Calculated properties

When an O atom (bonded to 1 In and 2 Ga; 3.39 Å from the defect) at interstitial H (charge -1; as H on metal; nearest metals In at 1.7 Å, Ga at 1.9 Å, Ga at 2.9 Å, In at 3.4 Å and In at 3.5 Å) in am-InGaZnO4 is calculated with DFT (r2SCAN) (remark: such values missed their lab check; a learned potential made the glass; usually not the lowest form at this charge), the nuclear quadrupole coupling constant C_Q of ¹⁷O is 5.58 MHz and the EFG asymmetry parameter η is 0.69.